Calculated properties

Compound & Symmetry & Case & Method & Remark & Calculated band gap E$_{g}$ [eV] \\
\hline
SrCu$_{3}$Si$_{4}$O$_{12}$ & Im$\bar{3}$ & - & vdW-DF2 & - & 1.0 \\
W$_{5}$MoN$_{6}$ & P3m1 & +2% biaxial strain in the (0001) plane, other dimensions held & r2SCAN+SOC & - & 0.0 \\
Sc$_{2}$Ga$_{4}$AlInO$_{12}$ & C2 & +1% uniaxial strain along [100] & GGA-PBEsol & - & 2.7 \\
RuIn3 & P42/mnm & +1.5% biaxial strain in the (110) plane & r²SCAN & - & 0.4 \\
TiCo7 & Fm-3m & - & WC & - & 0.0 \\
Co2Ag2Ir3 & Cm & +1.6% biaxial strain in the (001) plane & HSE & doubtful: it relaxed to a cell whose proportions differ from the given one's by over 8% & 0.0 \\
HfZrTa$_{6}$Ge$_{4}$ & Amm2 & - & optB86b-vdW & - & 0.0 \\
phosphorus(V) iodide & P4/nmm & - & HSEsol & - & 0.0 \\